First-principles data

alpha-Si3N4, interstitial Na atom; DD-RSH-CAM (remark: this charge state isn't settled); d_min(Na–N), q = -1 2.36 angstrom
Al3YN4 [Cm], Y-site Na, an ordered alloy; HSE06 (remark: this charge state isn't settled); d_min(Na–N), q = +3 2.14 angstrom; displacement of Na from the lattice site in charge state +3 0.46 angstrom; d_min(Na–N), q = +2 2.08 angstrom; displacement of Na from the lattice site in charge state +2 0.53 angstrom; d_min(Na–N), q = +1 2.09 angstrom; displacement of Na from the lattice site in charge state +1 0.52 angstrom